Calculated properties

monoclinic ordered Sn0.5Ge0.5Se (Cm); PBE; density ρ: 5.585 g cm⁻³; average nearest-neighbor distance ⟨d_NN⟩: 2.750 Å; unit-cell parameter a: 7.445 Å; b-axis length: 4.119 Å; lattice parameter c: 13.84 Å; β (conventional cell): 101.8 °
orthorhombic SnAlNi2Cu3Ag (Pmm2), 2 + 2 superlattice; r2SCAN; electronic DOS in a window of about ±0.4 eV centered on the Fermi energy: 0.431 states/eV per atom
MoSTe, two-dimensional crystal, two layers, parallel, Te over a hollow; PBE+D3(BJ) (remark: doubtful); ionization potential (IP): 5.88 eV
trigonal tantalum tin carbide (TaSnC2) (P3m1), 2 + 2 superlattice; PBEsol; V/N: 14.8 Å³/atom
trigonal ordered Cd0.25Hg0.25Zn0.5Te (P3m1), 1 + 1 superlattice; LDA; formation energy: -0.31 eV/atom
rhombohedral ordered NaTa0.5Nb0.5O3 (R3); PBEsol (remark: doubtful: the result may have an error that comes from the set-up or the analysis); CBM effective mass: 0.69 mₑ
lead bromide, two-dimensional crystal, two layers, turned 180°, Br over Pb; optB88-vdW; theoretical band gap: 2.75 eV
InGaS2, sheet, two layers, parallel, S over Ga; HSE06+D3(BJ); theoretical band gap: 2.27 eV
monoclinic ordered Sn0.25Si0.375Ge0.375 (P2_1), 2 + 2 superlattice; PBE; formation energy: 0.09 eV/atom
molybdenum disulfide, two-dimensional crystal, two layers, turned 180°, S over Mo; HSE06; theoretical band gap: 1.82 eV
orthorhombic intermetallic Li2MgAg (Pmma), 2 + 2 superlattice; PBE; density ρ: 3.367 g cm⁻³; average nearest-neighbor distance ⟨d_NN⟩: 2.804 Å; unit-cell parameter a: 4.348 Å; b-axis length: 3.949 Å; lattice parameter c: 8.391 Å; average bond length from Mg to its 8 closest atoms: 2.929 Å
In4AlGaSb6 (P3m1), 1 + 1 superlattice; PBE; incompressibility: 39 GPa
VCrS4 (P2221), 2 + 2 superlattice; PBE; density ρ: 2.544 g cm⁻³; average nearest-neighbor distance ⟨d_NN⟩: 2.186 Å; unit-cell parameter a: 5.563 Å; b-axis length: 9.770 Å; lattice parameter c: 5.552 Å; average bond length from Cr to its 4 closest atoms: 2.193 Å
monoclinic SnVSe2S2 (P2/m), 2 + 2 superlattice; LDA; magnetic moment: 0.08 μ_B/atom
BiSbSe2Te, sheet; r2SCAN+D3(BJ); ionization potential (IP): 5.76 eV
H-phase AlTi2N; rSCAN; electronic DOS in a window of about ±0.4 eV centered on the Fermi energy: 0.428 states/eV per atom
Cs2SnBr3Cl3 (R3m), 1 + 1 superlattice; PET-MAD-S 1.6 (machine-learned potential); formation energy: -1.69 eV/atom
CdMgZn2Se4 (P-42m); vdW-DF (remark: doubtful: it includes the strain energy of another functional's geometry); formation energy: -0.85 eV/atom
monoclinic PdPt3Si2Ge2 (Pm), 1 + 1 superlattice; r2SCAN; V/N: 15.7 Å³/atom
trigonal FePb2Se2Te (P3m1); PET-OMat-S (machine-learned potential); arithmetic mean of the Voigt and Reuss shear moduli: 18.91 GPa; VRH Young's modulus: 50.13 GPa; second-order elastic constant C11: 65.02 GPa; second-order elastic constant C12: 33.63 GPa; second-order elastic constant C13: 39.75 GPa; second-order elastic constant C33: 78.70 GPa
tetragonal lanthanum scandium aluminum oxide (La2ScAlO6) (P4/mmm), 2 + 2 superlattice; r2SCAN; formation energy: -3.61 eV/atom
tetragonal ordered Hf0.75Ti0.25 (P4/mmm); MACE-MPA-0 (machine-learned potential); V/N: 21.0 Å³/atom
Heusler InMnCu2; revPBE; magnetic moment: 0.92 μ_B/atom; vs observed: saturation moment per atom 1 μB
orthorhombic In4N2SbAs (Pmm2), 2 + 2 superlattice; r2SCAN+D4; electronic DOS in a window of about ±0.4 eV centered on the Fermi energy: 0.223 states/eV per atom